Computed values

r2SCAN+U run on Na2Mn(CO3)2 [R-3m, rhombohedral] finished: maximum on-site magnetic moment = 4.25 μ_B, magnetization = 0.00 T, min(E_non-FM) − E_FM = -12 meV per magnetic atom
r2SCANh run on zinc-blende manganese monosulfide finished: maximum on-site magnetic moment = 4.25 μ_B, magnetization = 0.00 T, min(E_non-FM) − E_FM = -138 meV per magnetic atom; vs experiment: ordered moment = 5 μB (β, for Mn, 4.7 K)
r2SCAN+rVV10 run on vanadium(III) oxyhydroxide [P2_12_12_1, orthorhombic] finished: maximum on-site magnetic moment = 1.55 μ_B, magnetization = 0.72 T, min(E_non-FM) − E_FM = 11 meV per magnetic atom
r2SCAN run on CrRe3B2 [Pmc2_1, orthorhombic] finished: maximum on-site magnetic moment = 0.77 μ_B, magnetization = 0.00 T, magnitude of the spin polarization at the Fermi level = 0.0 %, min(E_non-FM) − E_FM = -3 meV per magnetic atom
r2SCAN run on Hf3Co2RhSn3 [P-62m] finished: maximum on-site magnetic moment = 1.27 μ_B, magnetization = 0.00 T, magnitude of the spin polarization at the Fermi level = 0.0 %, min(E_non-FM) − E_FM = -70 meV per magnetic atom
r2SCAN run on GdCu2O4 [C2/c, monoclinic] finished: maximum on-site magnetic moment = 6.89 μ_B, magnetization = 0.00 T, min(E_non-FM) − E_FM = -2 meV per magnetic atom
r2SCAN+rVV10 run on NiMn2GeO6 [R3, rhombohedral] finished: maximum on-site magnetic moment = 3.96 μ_B, magnetization = 0.48 T, min(E_non-FM) − E_FM = -57 meV per magnetic atom
r2SCAN+U+rVV10 run on FeWCl5 [C2/m, monoclinic] finished: maximum on-site magnetic moment = 3.56 μ_B, magnetization = 0.00 T, min(E_non-FM) − E_FM = -236 meV per magnetic atom
r2SCAN run on NaV2F6 [C2/m, monoclinic] (remark: the magnetic order is undecided) finished: maximum on-site magnetic moment = 1.88 μ_B, magnetization = 0.51 T, min(E_non-FM) − E_FM = 0.0 meV per magnetic atom
r2SCAN+rVV10 run on GdSiTe3 [R-3, rhombohedral] finished: maximum on-site magnetic moment = 7.05 μ_B, magnetization = 0.00 T, min(E_non-FM) − E_FM = -0.6 meV per magnetic atom
r2SCAN+U run on iron dioxide [I-4, tetragonal] finished: maximum on-site magnetic moment = 3.65 μ_B, magnetization = 0.23 T, magnitude of the spin polarization at the Fermi level = 100 %, min(E_non-FM) − E_FM = -49 meV per magnetic atom
r2SCAN run on EuMgGe [Pnma, orthorhombic] finished: maximum on-site magnetic moment = 6.84 μ_B, magnetization = 1.12 T, magnitude of the spin polarization at the Fermi level = 100 %, min(E_non-FM) − E_FM = 19 meV per magnetic atom
r2SCAN+U run on Na2Mn5I12 [P2/m, monoclinic] (remark: the magnetic order is undecided) finished: maximum on-site magnetic moment = 4.66 μ_B, magnetization = 0.00 T, min(E_non-FM) − E_FM = 0.0 meV per magnetic atom
r2SCAN+U run on iron(II) molybdate [I4_1md, tetragonal] finished: maximum on-site magnetic moment = 3.97 μ_B, magnetization = 0.00 T, min(E_non-FM) − E_FM = -105 meV per magnetic atom
r2SCAN+U run on Cs2Fe2O(AsO4)2 [P-3m1] finished: maximum on-site magnetic moment = 3.73 μ_B, magnetization = 0.00 T, min(E_non-FM) − E_FM = -139 meV per magnetic atom
r2SCAN+rVV10 run on cubic BaVO3 finished: maximum on-site magnetic moment = 0.87 μ_B, magnetization = 0.19 T, magnitude of the spin polarization at the Fermi level = 100 %, min(E_non-FM) − E_FM = 13 meV per magnetic atom